{"compound": "hexagonal ZrNiSi", "space_group": "P-62m", "method": "HSE", "DOS near EF (about ±0.2 eV) [states/eV per atom]": 0.307}